{"compound": "layered h-GaN (constrained flat) with 6.25 cat.% Mg and charge-compensating nitrogen vacancies (2.08% of N sites)", "system": "stress-free, one quasi-random Ga45Mg3N47 cell", "method": "r2SCAN+rVV10", "remark": "not checked against measurements", "relative energy with respect to the wurtzite phase [meV per formula unit]": 419.6}
{"compound": "Si(100)-p(2×2) + 5.1 Br/nm², adsorbed on the bare buckled-dimer surface", "system": "1.18 nm² cell", "method": "RPBE//r2SCAN+rVV10", "remark": "r2SCAN+rVV10 missed its lab check on level shifts", "modification-induced vacuum level shift, measured against the potential deep inside the slab [eV]": 0.38}
{"compound": "h-BN", "system": "point defect Li(B)", "method": "r2SCAN+rVV10", "Bader charge of the Li atom in charge state 0 [e]": 0.88, "Bader charge of the Li atom in charge state -1 [e]": 0.86, "Bader charge of the Li atom in charge state -2 [e]": 0.85}
{"compound": "Ni", "space_group": "Fm-3m", "system": "point defect C(i), ferromagnetic, most stable site, C next to 6 Ni", "method": "RPBE", "ħω_min of the three C normal modes (frozen host) [meV]": 76, "intermediate ħω of the three localized C modes in a rigid host lattice [meV]": 76, "ħω_max of the three C modes (fixed host) [meV]": 76}
{"compound": "Pt", "space_group": "Fm-3m", "method": "RPBE on rescaled PBEsol geometries", "remark": "not checked against measurements", "area-normalized bulk ballistic conductance G_bal/A along [110] at 300 K [×10¹⁵ S/m²]": 2.01}
{"compound": "wurtzite Al0.75Sc0.25N with Mg on 2.08% of the cation sites and O on 2.08% of the anion sites", "system": "stress-free, one quasi-random Al35Sc12MgN47O cell, single domain", "method": "LDA", "remark": "not checked against measurements", "C11 [GPa]": 321, "C12 [GPa]": 154, "C13 [GPa]": 136, "C33 [GPa]": 223, "C44 [GPa]": 101}
{"compound": "a-InGaZnO4 at a low density of 4.75 g/cm³", "system": "O atom (bonded to 2 In and 1 Ga; 2.93 Å from the defect) at interstitial H (charge -1; as H on metal; nearest metals In at 1.9 Å, In at 1.9 Å, Ga at 3.2 Å, Ga at 3.2 Å and Zn at 3.3 Å)", "method": "r2SCAN", "remark": "not checked against measurements; a learned potential made the glass; usually not the lowest form at this charge; includes a lasting rearrangement of the glass; without the cell's charged background, about 0.2 eV higher per unit of positive charge; with the core hole its sign may differ", "initial-state contribution to the O 1s binding energy shift from the average over O atoms in the defect-free film [eV]": -0.38, "initial-state ΔBE(O 1s) vs. the same atom without the defect [eV]": -0.25}
{"compound": "ZrB2", "space_group": "P6/mmm", "system": "Ru on B's site", "method": "r2SCAN", "remark": "not checked against measurements; may not be converged with the cell's size", "defect formation energy of dissolved Ru, chemical potentials fixed by bulk Ru and bulk B [eV]": 5.67}
{"compound": "Si-Cl scission by OH⁻ (aq., SiH(SiH3)2-Cl cluster for post-halogen-etch Si)", "system": "3 further explicit waters, etchant at 1 mol/L, direct path with no adduct", "method": "PBE0-D3(BJ)/SMD//B3LYP-D4", "remark": "this method missed its lab check; rough, as its top isn't a saddle", "largest free energy barrier at 25 °C measured from the reactants or any preceding minimum [kJ mol⁻¹]": 40.2, "base-10 logarithm of the per-bond Eyring rate in s⁻¹ at 25 °C and an etchant concentration of 1 mol L⁻¹": 5.7}
{"compound": "isolated system of one neutral sulfur atom and one neutral rubidium atom", "system": "lowest electronic state found, relative to the separate atoms", "method": "scalar-relativistic MP2", "remark": "not checked against measurements", "E_int at R = 1.8 Å [eV]": 4.518, "E_int at R = 2 Å [eV]": 0.998, "E_int at R = 2.2 Å [eV]": -0.905, "E_int at R = 2.4 Å [eV]": -1.861}
{"compound": "FE Hf0.5Zr0.5O2(001) (Pca2_1) between (001)-oriented nickel plates with no voltage across them", "system": "8 cation planes thick, ordered alloy, fcc Ni strained to fit the film, abrupt single-domain model, polarization counted from cubic fluorite", "method": "r2SCAN+rVV10", "remark": "not checked against measurements", "out-of-plane polarization change ΔPz from cubic fluorite to the film-center structure at zero field [μC cm⁻²]": 58.9, "electric displacement field at the center of the film [μC cm⁻²]": 59.4, "out-of-plane strain at the film center relative to bulk with the same in-plane lattice parameters [%]": -0.3, "average out-of-plane polar cation–anion displacement in the bulk [angstrom]": 0.29}
{"compound": "[Cu(C2H2N3)(H2O)2] in water", "system": "trigonal planar, singlet, ligand bound by 1 ring N; ligand, in any protonation state: 1,2,3-triazole", "method": "B3LYP-D4/C-PCM with 12 explicit outer waters", "⟨r(Cu–N_ring)⟩ [angstrom]": 1.923, "mean bond length ⟨Cu–Ow⟩ [angstrom]": 2.126, "hydrogen-bond number NHB (donor: solute, acceptor: outer waters)": 4, "number of hydrogen bonds accepted from outer-sphere water molecules": 6}
{"compound": "am-Al2O3 with a surface OH concentration of 7.2 per nm²", "system": "C atom (bonded to 3 H and Si) of intact adsorbed SiMeCl3, coverage 0.90 per nm²", "method": "r2SCAN on r2SCAN+rVV10 geometries", "remark": "one small patch, and a learned potential made the glass; the surface is metastable, as it has a lower form; at best metastable, as a reacted form is lower; a bond of the surface opens", "Bader effective charge of carbon in the ground state [e]": -0.76, "q_Bader(C) with the core hole (hole charge included) [e]": -1.42, "adsorbate's uptake of Bader electrons in response to core ionisation (overstates the charge transfer)": 0.09}
{"compound": "Ta2N", "space_group": "P-3m1", "system": "randomly distributed N vacancies, 6.1 per 100 lattice sites, or 18% of the N sites", "method": "PBEsol", "remark": "a cell changed shape, which a film might not allow", "typical spacing from one nitrogen atom to the closest other nitrogen atom [angstrom]": 3.01, "typical nearest-neighbor distance from N to Ta [angstrom]": 2.13, "typical spacing from one tantalum atom to the closest other tantalum atom [angstrom]": 2.88}
{"compound": "MoCl5 adsorbed on amorphous SiO2 with 4.1 F per nm²", "system": "coverage 0.69 per nm², intact", "method": "RPBE-D3//r2SCAN+rVV10", "remark": "not checked against measurements; one small patch, and a learned potential made the glass; the surface is metastable, as it has a lower form", "binding energy to the surface (negative if bound) [eV]": -0.57}
{"compound": "the gas-phase dissociative electron attachment e⁻ + CF3SO3H → CF3SO3 + H⁻", "system": "parent molecule: trifluoromethanesulfonic acid", "method": "ωB97M-V//ωB97X-D3(BJ)", "remark": "not checked against measurements", "thermodynamic energy threshold E_thr at 0 K [eV]": 3.94}